With HSE06, we obtain for La on Zr's site next to Y on Zr's site in monoclinic ZrO2 [P21/c] (charge -1, spin 1/2, about C1 symmetry, nucleus: Zr with 7 O at 2.05 to 2.25 Å, 3.07 Å from the atom with the most spin) (remark: this charge is never the stable one; the isotropic part is numerically unsure by about 3 MHz; the isotropic part lacks core polarization) a ⁹¹Zr principal hyperfine coupling constant of smallest magnitude of 3.75 MHz, an intermediate-magnitude principal value of the ⁹¹Zr hyperfine tensor of 3.97 MHz and a ⁹¹Zr principal hyperfine coupling constant of largest magnitude of 4.49 MHz.
Calculations on N on O's site next to a vacancy of O in ZrSiO4 [I41/amd] (charge +2, spin 1/2, about Cs symmetry, nucleus: Zr with 6 O at 2.01 to 2.22 Å and 1 N at 2.28 Å, 2.28 Å from the atom with the most spin) with HSE06 (remark: the isotropic part is numerically unsure by about 3 MHz; the isotropic part lacks core polarization) yield a ⁹¹Zr principal hyperfine coupling constant of smallest magnitude of 9.18 MHz, an intermediate-magnitude principal value of the ⁹¹Zr hyperfine tensor of 9.60 MHz and a ⁹¹Zr principal hyperfine coupling constant of largest magnitude of 11.6 MHz.
With HSE06, we obtain for a pair made of an aluminum-for-hafnium substitution and a tungsten-for-hafnium substitution (Al_Hf–W_Hf) in hafnium zirconate [#7] (polar orthorhombic phase, Hf and Zr in alternate (001) planes, charge 0, spin 1/2, about C1 symmetry, nucleus: Zr with 7 O at 2.01 to 2.35 Å, 3.46 Å from the atom with the most spin) (remark: hardly checked against measurements for such a metal; the isotropic part is numerically unsure by about 3 MHz; the isotropic part lacks core polarization) a ⁹¹Zr principal hyperfine coupling constant of smallest magnitude of -9.71 MHz, an intermediate-magnitude principal value of the ⁹¹Zr hyperfine tensor of -10.6 MHz and a ⁹¹Zr principal hyperfine coupling constant of largest magnitude of -11.4 MHz.